PBEsol predicts that monoclinic Co7RuTa4 (space group P2/m, no. 10) (biaxial ε∥ = +1.2%, (001) plane) has a lattice parameter along the a axis of 4.828 Å, a lattice constant b of 4.773 Å, a c of 6.631 Å, a mass density of 13.45 g/cm³, a mean nearest-neighbour distance of 2.473 Å and a minimum first-shell coordination distance d_min of Co of 2.339 Å.